First-principles data

Crystal & Symmetry & Case & Functional & Remark & Result \\
\hline
tetragonal As4W3 & I4/mmm, no. 139 & - & GGA-PBEsol & - & density of states within about 0.2 eV of the Fermi level 0.556 states/eV per atom \\
orthorhombic Ba2In4IrPt & Amm2, no. 38 & - & GGA-PBEsol & doubtful & density of states within about 0.2 eV of the Fermi level 0.407 states/eV per atom \\
tetragonal Ag2BaSiSn & I4mm, no. 107 & - & HSE06 hybrid DFT & - & density of states within about 0.2 eV of the Fermi level 0.314 states/eV per atom \\
tetragonal RuV7 & I4/mmm, no. 139 & -4.5% uniaxial strain along [001] & optB88-vdW & - & density of states within about 0.2 eV of the Fermi level 0.980 states/eV per atom \\
tetragonal BMo2 & I4/mcm, no. 140 & +1% biaxial strain in the (001) plane, other dimensions held & DFT-LDA & - & density of states within about 0.2 eV of the Fermi level 0.743 states/eV per atom \\
TaHg3 & P-6m2 & - & GGA-PBEsol & - & density of states within about 0.2 eV of the Fermi level 0.558 states/eV per atom; mean Fermi velocity 4.528 10⁵ m/s; shear modulus (Hill average) 31.90 GPa; Young's modulus (Hill average) 87.40 GPa; elastic constant C11 156.0 GPa; elastic constant C12 100.1 GPa \\
cubic CoV & Pm-3m, no. 221 & - & HSE06 hybrid DFT & - & density of states within about 0.2 eV of the Fermi level 0.203 states/eV per atom; spin polarisation near the Fermi level 57.89 %; largest spin moment on one atom 1.765 μB \\
Ca2Ni4AgP3 & P-4m2 & - & r2SCAN+rVV10 & doubtful & density of states within about 0.2 eV of the Fermi level 0.480 states/eV per atom \\
FeI3 & P63/mcm & on the lattice of RuI3 & SCAN & doubtful & density of states within about 0.2 eV of the Fermi level 0.529 states/eV per atom \\
tetragonal FeHf3Ir2 & P4/mmm, no. 123 & -2.4% biaxial strain in the (001) plane & PBEsol+SOC & doubtful & density of states within about 0.2 eV of the Fermi level 0.856 states/eV per atom \\
D019 V3Sn & P63/mmc & - & r2SCAN meta-GGA & - & density of states within about 0.2 eV of the Fermi level 1.160 states/eV per atom \\
WC-type NNb & P-6m2, no. 187 & +4.5% shear strain between [0001] and [11-20] & r2SCAN meta-GGA & - & density of states within about 0.2 eV of the Fermi level 0.096 states/eV per atom; energy relative to the unstrained cell 15.58 meV/atom; shear stress 10.15 GPa \\